DFT results

cleavage of WBr5* into WBr4* + Br* on a tetragonal WSi2(112) slab terminated by Si and pre-covered by 3.2 N(CH3)2 per nm², in-plane cell area 1.24 nm² | harmonic transition-state theory on rev-vdW-DF2 (remark: this method missed its lab check on clean surfaces' barriers; the barrier may be too high, as the path starts above the reactants' lowest state; the surface itself rearranges; the layer rearranges into a higher form than its reference, and a lower one may exist; may be too fast, as any rise to the separated fragments isn't counted) | log10 of the forward rate constant in s⁻¹ at 200 °C: 6.4 | log10 of the forward rate constant in s⁻¹ at 300 °C: 7.5 | log10 of the forward rate constant in s⁻¹ at 400 °C: 8.3 | log10 of the reactive uptake coefficient at 300 °C, excluding site blocking by the layer: 0.0